Calculated properties

Formula & Case & Theory & Remark & Lower limit of the base-10 logarithm of the rate of uptake on TiN(100) relative to that on Si3N4 at 150 °C & Lower limit of the base-10 logarithm of the rate of uptake on TiN(100) relative to that on Si3N4 at 250 °C & Lower limit of the base-10 logarithm of the rate of uptake on TiN(100) relative to that on Si3N4 at 350 °C & Upper bound on log10(r_TiN(100)/r_Si3N4) at 150 °C & Upper bound on log10(r_TiN(100)/r_Si3N4) at 250 °C & Upper bound on log10(r_TiN(100)/r_Si3N4) at 350 °C \\
\hline
bare TiN(100) versus amorphous Si3N4 with 4.3 NH2 and 4.3 NH per nm² & initial uptake of tricarbonyl(trimethylenemethane)ruthenium after the inhibitor acetylacetone (enol) (100 Pa; a layer with a one-molecule gap in each cell wherever it stays), precursor at 10 Pa & transition-state theory on r2SCAN+rVV10 (no better than guessing on published processes) & this method missed its lab check on sticking probabilities; first steps on ideal surfaces, not a film's selectivity; one patch of a glass that a learned potential made; the limits are for a further step that takes 1 s or no time; the slab has a lower form; this approach missed its lab check on selectivity; uptake on TiN(100) may be too low & -20.2 & -16.7 & -14.4 & -16.2 & -11.7 & -10.2 \\